Calculations on an O atom (bonded to 1 In, 2 Ga and 1 Zn; 3.95 Å from the defect) at an O vacancy (charge 0; the missing O was bonded to 2 Ga and 2 Zn; nearest metals Ga at 1.5 Å, Zn at 1.8 Å, Zn at 1.9 Å, Ga at 2.4 Å and Zn at 3.5 Å) in amorphous InGaZnO4 (cooled at 3 K/ps) with r²SCAN (remark: not checked against measurements; a learned potential made the glass; with the core hole its sign may differ) yield a ΔE$_B$(O 1s, initial state) with respect to the pristine-film O average of 0.09 eV and an initial-state O 1s core-level shift (CLS) from the same atom's binding energy in the pristine structure of -0.03 eV.